Simulation summary

- B1 PbSe, -2.4% isotropic strain within the (110) plane: DFT-LDA wavenumber of the lowest-lying optical phonon at the Brillouin zone centre (negative if imaginary) 51.84 cm^-1
- TiNiCuAl [No. 216], pressurized to 4 GPa: r²SCAN wavenumber of the lowest-lying optical phonon at the Brillouin zone centre (negative if imaginary) 142.1 cm^-1
- RbNiH [No. 63]: r²SCAN wavenumber of the lowest-lying optical phonon at the Brillouin zone centre (negative if imaginary) 40.93 cm^-1
- CaRh2GaGe [No. 107]: PET-OMat-S (machine-learned potential) wavenumber of the lowest-lying optical phonon at the Brillouin zone centre (negative if imaginary) 120.9 cm^-1
- Ga4PBi3 [No. 160]: PET-MAD-S 1.6 (machine-learned potential) wavenumber of the lowest-lying optical phonon at the Brillouin zone centre (negative if imaginary) 32.99 cm^-1
- L12 MnNi3, -0.8% isotropic strain within the (001) plane: GGA-PBEsol wavenumber of the lowest-lying optical phonon at the Brillouin zone centre (negative if imaginary) 221.6 cm^-1
- Te2O2I7Br [P1]: r2SCAN+rVV10 wavenumber of the lowest-lying optical phonon at the Brillouin zone centre (negative if imaginary) 14.58 cm^-1
- InGaAsBi [No. 24]: GGA-PBEsol (remark: metallic, and in good metals electrons carry most of the heat; the lattice part leaves out scattering by electrons, so may be too high) wavenumber of the lowest-lying optical phonon at the Brillouin zone centre (negative if imaginary) 34.77 cm^-1, orientation-averaged phonon thermal conductivity at 300 K 3.531 W m-1 K-1, isotopically pure lattice thermal conductivity κ_pure at 300 K, averaged over x, y and z 3.535 W m-1 K-1
- Sc3Pb [No. 194]: GGA-PBEsol wavenumber of the lowest-lying optical phonon at the Brillouin zone centre (negative if imaginary) 74.57 cm^-1
- Sr2CdO3 [No. 44], under biaxial strain of +2.4% in the (001) plane, other dimensions fixed: r²SCAN (remark: doubtful: the cells may differ in a second way, such as a distortion that only some of them made, so their differences needn't come from the stated change) wavenumber of the lowest-lying optical phonon at the Brillouin zone centre (negative if imaginary) 71.00 cm^-1
- IrAgCu3 [No. 8], under biaxial strain of +3.6% in the (001) plane, other dimensions fixed: PET-OMAD-S (machine-learned potential) wavenumber of the lowest-lying optical phonon at the Brillouin zone centre (negative if imaginary) 51.55 cm^-1
- Cd3SnS3Se [No. 160], at the lattice parameters of Pb3SnS3Se: GGA-PBEsol wavenumber of the lowest-lying optical phonon at the Brillouin zone centre (negative if imaginary) -39.02 cm^-1
- VF2Cl2 [No. 13]: r2SCAN+D3(BJ) wavenumber of the lowest-lying optical phonon at the Brillouin zone centre (negative if imaginary) 36.29 cm^-1
- TiSnSe4 [No. 17]: GGA-PBEsol wavenumber of the lowest-lying optical phonon at the Brillouin zone centre (negative if imaginary) 24.56 cm^-1
- LiCuInAlTe4 [No. 82], +3% [110] uniaxial strain: r²SCAN wavenumber of the lowest-lying optical phonon at the Brillouin zone centre (negative if imaginary) 51.61 cm^-1, direction-averaged optical dielectric constant 7.720, polarization-averaged long-wavelength refractive index 2.778
- Au2Al2S2TeSe [No. 1]: GGA-PBEsol wavenumber of the lowest-lying optical phonon at the Brillouin zone centre (negative if imaginary) 36.35 cm^-1, direction-averaged optical dielectric constant 8.355, polarization-averaged long-wavelength refractive index 2.890